r2SCAN+U run on Sr2Pb2CuFeO6 (space group Pnc2) finished: shortest Cu–O bond length = 1.84 Å, shortest Fe–O bond length = 1.95 Å, shortest Pb–O bond length = 2.16 Å, shortest Sr–O bond length = 2.60 Å
r2SCAN+rVV10 run on C13H16N2O5 (space group P-1) finished: shortest H–N bond length = 1.01 Å, shortest C–H bond length = 1.08 Å, shortest C–O bond length = 1.22 Å, shortest O–N bond length = 1.22 Å, d_NN(C–C) = 1.38 Å
r2SCAN+rVV10 run on CsZnGaBr4 (space group P21/m) finished: shortest Zn–Br bond length = 2.38 Å, shortest Ga–Br bond length = 2.90 Å, shortest Cs–Br bond length = 3.52 Å
r²SCAN run on CaYAgSe2S (space group Cmcm) finished: shortest Ag–S bond length = 2.54 Å, shortest Ag–Se bond length = 2.59 Å, shortest Ca–S bond length = 2.87 Å, shortest Y–S bond length = 2.88 Å
r²SCAN run on TaW (space group P21/m) finished: shortest Ta–W bond length = 2.76 Å
r²SCAN run on LiSrPd (space group P4/nmm) finished: shortest Li–Pd bond length = 2.76 Å, shortest Sr–Pd bond length = 3.14 Å
r2SCAN+U run on Mn3OF5 (space group C2/m) finished: shortest Mn–O bond length = 1.92 Å, shortest Mn–F bond length = 2.04 Å
r²SCAN run on CsRbPtF6 (space group P-31c) finished: shortest Pt–F bond length = 1.95 Å, shortest Rb–F bond length = 2.84 Å, shortest Cs–F bond length = 2.96 Å
r²SCAN run on Ag2Ta2(P2O7)3 (space group P63/m) finished: shortest P–O bond length = 1.47 Å, shortest Ta–O bond length = 1.96 Å, shortest Ag–O bond length = 2.42 Å
r²SCAN run on Cs2LiF3 (space group C2/m) finished: shortest Li–F bond length = 1.86 Å, shortest Cs–F bond length = 2.93 Å
r²SCAN run on Y2RhSbO7 (space group Imma) finished: shortest Sb–O bond length = 1.98 Å, shortest Rh–O bond length = 2.05 Å, shortest Y–O bond length = 2.18 Å
r²SCAN run on Li3IrH4 (space group Cmcm) finished: shortest Ir–H bond length = 1.67 Å, shortest Li–H bond length = 1.92 Å
r2SCAN+rVV10 run on SbF4 (space group P21/c) finished: shortest Sb–F bond length = 1.86 Å
r²SCAN run on Ca2RhAuN (space group P4/mmm) finished: shortest Rh–N bond length = 1.89 Å, shortest Ca–N bond length = 2.50 Å, shortest Ca–Au bond length = 3.13 Å
r2SCAN+rVV10 run on PbCd5Cl12 (space group C2/m) finished: shortest Cd–Cl bond length = 2.64 Å, shortest Pb–Cl bond length = 2.87 Å
r²SCAN run on Pd4Pt5Zn2 (space group C2/m) finished: shortest Pd–Zn bond length = 2.66 Å, shortest Pt–Zn bond length = 2.67 Å, shortest Pd–Pt bond length = 2.71 Å, d_NN(Pt–Pt) = 2.76 Å